First-principles data

TiSeS (Pnma, orthorhombic) was studied in DFT (PBEsol), where its density equals 4.30 g/cm³, its energy above competing phases equals 11 meV/atom and its states at Fermi level equals 0.24 per eV per atom. Within DFT (r2SCAN), Ta14Ag15O42 (P-1, triclinic) is found to have a density of 9.26 g/cm³, an energy above competing phases of 64 meV/atom, a cohesive energy of 5.99 eV/atom and a states at Fermi level of 0.14 per eV per atom. Ga2BAs3 (P42/mnm, tetragonal) was studied in DFT (r2SCAN), where its density equals 5.09 g/cm³, its energy above competing phases equals 169 meV/atom and its cohesive energy equals 3.59 eV/atom. Within DFT (r2SCAN), Mg23La6 (Fm-3m, cubic) is found to have a density of 2.99 g/cm³, an energy above competing phases of 22 meV/atom, a cohesive energy of 2.29 eV/atom and a states at Fermi level of 0.75 per eV per atom. Within DFT (r2SCAN), V18LuTe23Se10S3 (Pm, monoclinic) is found to have a density of 5.98 g/cm³, an energy above competing phases of 112 meV/atom, a cohesive energy of 3.85 eV/atom and a states at Fermi level of 0.37 per eV per atom. Within DFT (r2SCAN), NbTaTiC3 (Imm2, orthorhombic) is found to have a density of 9.12 g/cm³, an energy above competing phases of 1 meV/atom, a cohesive energy of 7.78 eV/atom and a states at Fermi level of 0.31 per eV per atom. CsRbS (F-43m) was studied in vdW-DF-cx, where its density equals 3.39 g/cm³ and its energy above competing phases equals 39 meV/atom. Within DFT (r2SCAN), Cs3Ni2Se4 (P-1) is found to have a density of 4.49 g/cm³ and a cohesive energy of 3.27 eV/atom. Within r2SCAN+rVV10, FeSi-type ruthenium monosilicide is found to have a density of 8.29 g/cm³, an energy above competing phases of -76 meV/atom and a cohesive energy of 6.42 eV/atom. When it is measured, the density is 8.25 g/cm³ (FeSi type). TlZnB5O10 (P21/c) was studied in DFT (r2SCAN), where its density equals 5.22 g/cm³, its energy above competing phases equals 26 meV/atom and its cohesive energy equals 5.90 eV/atom. MoHf15Mg15NaB64 (P6/mmm, hexagonal) was studied in DFT (PBEsol), where its density equals 6.87 g/cm³, its energy above competing phases equals 45 meV/atom and its states at Fermi level equals 0.13 per eV per atom. Within DFT (r2SCAN), CdMgTe2 (Cmmm, orthorhombic) is found to have a density of 4.50 g/cm³, an energy above competing phases of 43 meV/atom and a cohesive energy of 2.60 eV/atom. HfNa2P2 (P-3m1, trigonal) was studied in DFT (r2SCAN), where its density equals 4.54 g/cm³, its energy above competing phases equals 115 meV/atom and its cohesive energy equals 3.83 eV/atom. Within HSE06+D3, HoTlSe2 (R-3m, rhombohedral) is found to have a density of 8.05 g/cm³ and an energy above competing phases of -43 meV/atom. As measured, HoTlSe2 (monoclinic) has a density of 7.4 g/cm³ (X-ray). Sn12Cd6AuMg6P23 (P1, triclinic) was studied in HSEsol, where its density equals 4.42 g/cm³. Re3N (P-6m2, hexagonal) was studied in DFT (r2SCAN), where its density equals 19.46 g/cm³, its cohesive energy equals 6.96 eV/atom and its states at Fermi level equals 0.418 per eV per atom.